First-principles data

## Hf₅Te₄ [I4/m, No. 87], (110) facet, 7.5 Å slab
r²SCAN+rVV10 results
work function: 3.54 eV

## Fe₃Pt₂Ni₅ [P4/mmm, No. 123]
OFR2 results
density of states within about 0.4 eV of the Fermi level: 1.042 states/eV per atom
spin polarisation near the Fermi level: -45.22 %
largest spin moment on one atom: 2.813 μB

## Ta3Al2 [P4/mbm], (100) surface, 17.3 Å film
HSE06 results
density of states within about 0.2 eV of the Fermi level: 0.359 states/eV per atom

## W2RhCo [I4/mmm]
LDA results
density of states within about 0.4 eV of the Fermi level: 0.634 states/eV per atom

## CrIr [P4/mmm, No. 123], (101) facet, 4.3 Å slab
HISS results
calculated band gap: 0.00 eV

## BaAu₂GeS₂Se₂ [P2₁2₁2, No. 18]
HSE06 results
calculated band gap: 1.73 eV

## Mg₃Cu₈In [Cm, No. 8], neutral V_Cu defect (site 6 of 6), 36 atoms per supercell
r2SCAN results
density of states within about 0.4 eV of the Fermi level: 0.371 states/eV per atom

## HgInAsSe [R3m, No. 160], Ti_In defect, substituted fraction x = 1/7
PBEsol results
net spin moment of the cell: 0.926 μB
largest spin moment on one atom: 0.625 μB

## Ag₅Al [Cmmm, No. 65], (010) facet, 18.1 Å slab
r²SCAN+D4 results
remark: doubtful
density of states within about 0.2 eV of the Fermi level: 0.305 states/eV per atom

## Na3TeH [Pm-3m]
MACE-MPA-0 (machine-learned potential) results
longitudinal speed of sound in a polycrystal: 4.216 km/s
transverse speed of sound in a polycrystal: 2.579 km/s
elastic Debye temperature: 306.1 K

## Ni8SnAs2 [P-1], (001) surface, 18.0 Å film
r2SCAN results
mean distance to the nearest neighbour: 2.331 Å
distance between the film's outermost nuclei: 16.31 Å
shortest distance between two atoms: 2.266 Å

## PtSi₂ [Pnnm, No. 58]
HSE06 results
calculated band gap: 0.00 eV

## Ga₆Te₄SeS, neutral S_Te defect (site 4 of 4) in a sheet, 60 atoms per supercell
HISS results
calculated widest gap near the Fermi level: 2.610 eV
calculated gap between filled and empty levels: 2.610 eV

## Fe₂Al [I4/mmm, No. 139], (100) facet, 5.7 Å slab
HSE06 results
net moment: 1.90 μB per atom

## Sc₂BiTe [R3m, No. 160], neutral Bi_Sc defect (site 2 of 2), 28 atoms per supercell, pure elements as reference
r2SCAN results
defect formation energy: 3.32 eV

## PtTe2 [P-3m1]
r2SCAN results
density of states within about 0.4 eV of the Fermi level: 0.365 states/eV per atom